Simulation summary

We ran DFT (PBEsol) on L12 Ni3Ge ((111) in-plane biaxial strain of -3%) and found that its softest optical mode frequency at q = 0 (negative if unstable) is 165.0 cm⁻¹.
We ran PET-OMat-S (machine-learned potential) on trigonal Mg3RhCu2 (space group P-3m1) and found that its softest optical mode frequency at q = 0 (negative if unstable) is 88.00 cm⁻¹.